DFT results

| Crystal | Case | Theory | Remark | Shortest bond from adsorbate I to surface Ru [Å] |
|---|---|---|---|---|
| HI adsorbed on bare Ru(0001) | coverage 0.99 per nm², intact | RPBE | at best metastable, as a reacted form is lower in r2SCAN+rVV10 | 2.75 |